crystal	space group	theory	remark	ΔH_f [eV/atom]	measured
NaC2N2Br	C2/m	PET-MAD-S 1.6 (machine-learned potential)	-	0.0	-
W₇Ir	Pm3̄, no. 200	DFT-LDA	-	0.0	-
HfZrMoRh	F-43m	RPA@r2SCAN	-	-0.5	-
Sc₂Te	P6₃mc, no. 186	DFT-LDA	-	-0.6	-
La₂RuGaSb	P4/mmm, no. 123	r2SCAN meta-GGA	-	-0.8	-
thorium nitride iodide (ThNI)	P4/nmm, no. 129	r2SCAN+rVV10	-	-2.2	-
Sn3PbS8	R-3	PET-OMat-S (machine-learned potential)	-	-0.2	-
Co₄Al₄SiGe₃	I4mm, no. 107	r2SCAN meta-GGA	-	-0.3	-
ZrTi₃Co₄Si₄	I4mm, no. 107	SevenNet-0 (machine-learned potential)	doubtful: it relaxed to a cell whose proportions differ from the given one's by over 8%	-0.8	-
GaBr₂I	P6₃/mmc, no. 194	PET-OMat-S (machine-learned potential)	-	-0.5	-
Ni2PdCu3P6	R-3	mBEEF	-	-0.1	-
Hf₂NSe	R3m, no. 160	r2SCAN meta-GGA	-	-1.4	-
Ti₂TaCu₃	Pmmm, no. 47	DFT-LDA	-	0.0	-
YAuSSe	Cmm2, no. 35	MACE-MPA-0 (machine-learned potential)	-	-1.2	-
Be2CdZnTe4	P3m1	GAM	-	0.0	-
Pt₉Al₂Sn	P3̄m1, no. 164	HSE06 hybrid DFT	-	-0.7	-
magnesium metatitanate (MgTiO₃)	Cmc2₁, no. 36	WC	doubtful: it includes the strain energy of another functional's geometry	-2.9	MgTiO3 (geikielite, rhombohedral, R-3): formation enthalpy = -1573 kJ/mol (298 K)
Pd₅Sn	R32, no. 155	DFT (PBEsol)	-	-0.4	-
Hf2MoSb	P4/mmm	TPSS	-	-0.3	-
CuAgCdSnS4	I-4	MS-PBEl	-	-0.3	-
VMoSSe₃	P3m1, no. 156	rev-vdW-DF2	-	-0.8	-
MgY2Ag	Fm-3m	DFT (PBEsol)	-	-0.2	-
Ba₃SrMg₂P₄	Cm, no. 8	DFT-LDA	doubtful: it includes the strain energy of another functional's geometry	-1.1	-
CaCrF₆	R3̄m, no. 166	DFT (PBEsol)	-	-3.0	-
Cd₂Zn₃S₄Se	I4̄m2, no. 119	r2SCAN+D4	-	-0.9	-
BaSrMgP₂	Cm, no. 8	PET-MAD-S 1.6+D3(BJ) (machine-learned potential)	-	-1.2	-
Sr₆S₅Se	C2/m, no. 12	optB88-vdW	doubtful: it includes the strain energy of another functional's geometry	-2.4	-
ZrAu₂Ga	Fm3̄m, no. 225	HSE06 hybrid DFT	-	-0.5	-
Sr₂GeI₆	R3̄m, no. 166	optB88-vdW	-	-1.9	-
PdRhCo₃	Cmmm, no. 65	DFT (PBEsol)	-	0.1	-
Ba₂Sr₂Zn₄Si₃Ge	I4mm, no. 107	DFT-LDA	-	-0.5	-
ScHfNbO₆	P3̄1c, no. 163	r2SCAN meta-GGA	-	-3.4	-